Simulation summary

CaCO2(BF4)F [C2221]; r²SCAN; crystallographic density Dx: 2.05 g cm⁻³; cohesive energy Ec: 5.45 eV per atom
CuTeI [P41]; r²SCAN+rVV10; crystallographic density Dx: 5.82 g cm⁻³; energy above the lowest-energy combination of other phases: 84 meV/atom; cohesive energy Ec: 2.77 eV per atom
LiF [P-6m2]; r²SCAN; crystallographic density Dx: 2.71 g cm⁻³; energy above the lowest-energy combination of other phases: 19 meV/atom; cohesive energy Ec: 4.38 eV per atom [experiment: LiF (Fm-3m): cohesive energy 854.33 kJ/mol, or 4.4273 eV per atom (298.15 K, atomisation enthalpy at 298 K); LiF (rock-salt, Fm-3m): density 2.6 g/cm³]
Li3Co2Si2 [R-3m]; r²SCAN; crystallographic density Dx: 3.93 g cm⁻³; cohesive energy Ec: 3.66 eV per atom; N(EF): 0.30 per eV per atom
Sc2VWC4 [P-6m2]; r²SCAN; crystallographic density Dx: 7.13 g cm⁻³; energy above the lowest-energy combination of other phases: -32 meV/atom; cohesive energy Ec: 6.98 eV per atom; N(EF): 0.26 per eV per atom
RbNiBr3 [P63/mmc]; r²SCAN; crystallographic density Dx: 4.35 g cm⁻³; energy above the lowest-energy combination of other phases: -18 meV/atom; cohesive energy Ec: 3.11 eV per atom
Mg3IBr5 [P31m]; r²SCAN+rVV10; crystallographic density Dx: 3.94 g cm⁻³; energy above the lowest-energy combination of other phases: 9 meV/atom; cohesive energy Ec: 3.21 eV per atom
CaCoF4 [I41/a]; r²SCAN+U; crystallographic density Dx: 3.87 g cm⁻³; energy above the lowest-energy combination of other phases: 25 meV/atom